First-principles data

crystal & symmetry & system & theory & remark & result \\
\hline
MgCdSe2 & Cm & at 300 K & r²SCAN+rVV10 & - & upper cut-off frequency enclosing 50% of the integrated spectral thermal conductivity κ(ω) 29 1/cm; upper cut-off frequency enclosing 90% of the integrated spectral thermal conductivity κ(ω) 81 1/cm \\
ScY$_{2}$N$_{3}$ & #164 & hole carriers & HSE06 + SOC & - & peak relaxation-time-normalized power factor at room temperature 9.7 ×10¹⁰ W/(m K² s); peak relaxation-time-normalized power factor at 600 K 31 ×10¹⁰ W/(m K² s); peak relaxation-time-normalized power factor at 900 K 60 ×10¹⁰ W/(m K² s) \\
NbO$_{2}$F (niobium dioxyfluoride) & #9 & - & r2SCAN meta-GGA & - & C44 51.5 GPa; C55 33.6 GPa; C66 69.5 GPa; C15 12.4 GPa; C25 -15.5 GPa; C35 -3.5 GPa \\
TlErS2 & R-3m & at 300 K & r²SCAN+rVV10 & - & median MFP of heat-carrying phonons 11 nm; median group velocity of heat-carrying phonons 1.8 km/s; median relaxation time of heat-carrying phonons 5.9 ps \\
NaKO & #129 & 300 K & r2SCAN meta-GGA & - & lattice thermal conductivity along the a axis 2.5 W/m-K; lattice contribution to the b-axis thermal conductivity 2.5 W/m-K; lattice thermal conductivity along the c axis 1.6 W/m-K \\
Cu$_{2}$CaO$_{3}$ & #59 & 300 K & r2SCAN meta-GGA & - & lattice thermal conductivity along the a axis 10 W/m-K; lattice contribution to the b-axis thermal conductivity 9.6 W/m-K; lattice thermal conductivity along the c axis 3.6 W/m-K \\
Li$_{2}$SO$_{4}$·H$_{2}$O & #4 & - & r2SCAN meta-GGA & without LO-TO splitting & highest optical phonon frequency at Γ 3645 1/cm \\
2H-tin disulfide & #164 & electron transport & PBEsol on HSE06 bands & The power factor isn't converged with the carriers' mesh of wavevectors & high-energy cut-off of the phonon spectrum 43 meV \\
anosovite-type tantalum(V) nitride & - & N 1s core level & HSE06 hybrid DFT & - & binding energy E$_{B}$ (E$_{VBM}$ = 0) 394.31 eV \\
CaMnO3 & Pnma & at 300 K & r²SCAN+U & - & 3rd-order/2nd-order force ratio in percent for thermal displacements with classical statistics 14; percentage share of four-phonon interactions in the scattering of heat-conducting phonons 7; coherences' conductivity κ$_{C}$ as a percentage of total lattice thermal conductivity 8 \\
CaB$_{2}$S$_{4}$ & #66 & electron transport & HSE06 + SOC & - & peak relaxation-time-normalized power factor at room temperature 3.2 ×10¹⁰ W/(m K² s); peak relaxation-time-normalized power factor at 600 K 8.8 ×10¹⁰ W/(m K² s); peak relaxation-time-normalized power factor at 900 K 16 ×10¹⁰ W/(m K² s) \\
rhabdophane-type neodymium phosphate & - & 600 K & r2SCAN meta-GGA & - & lattice thermal conductivity 2.6 W/m-K; isotopically pure lattice thermal conductivity 2.6 W/m-K; lattice thermal conductivity κ$_{L}$ for 100 nm grains 2.1 W/m-K; lattice contribution to the thermal diffusivity 1.1 mm²/s; C$_{V}$ per unit volume 2.32 MJ/(m³ K); anharmonic phonon line width in % of frequency (heat-capacity-weighted average) 3.3 \\